Calculated properties

We ran r²SCAN ΔSCF on r²SCAN+rVV10 geometries on a surface Ga atom (bonded to 3 As, and to F of the adsorbate; 0.5 Å below the adsorbate-free surface's top heavy atom) beside reacted SF6 (split into F3S (with no bond to the surface), F (on In), F (on As) and F (on Ga)) on clean In0.5Ga0.5As(110) surface (coverage 0.69 per nm²) (remark: its lab check passed, but had no case like this; the alloy is an ordered stand-in; its calibration, in a metal, may not carry over; other products may be lower) and found that its Ga 2p3/2 binding energy (referenced to the vacuum level of the adsorbate-free surface, calibrated to one measured line) is 1121.89 eV. When the elementary step H2O* ⟶ OH* + H* on a Ru(10-15) surface precovered with 2,4-dimethylpentadienyl (C7H11) at 1.2 nm⁻² (1.69 nm² cell, dmpd: 2,4-dimethylpentadienyl) is calculated with rev-vdW-DF2 (remark: this method missed its lab check on clean surfaces' barriers; the clean surface's cell may differ in width), the coverage-induced shift of the transition-state energy from its clean-surface value, both relative to the gas phase is 0.11 eV.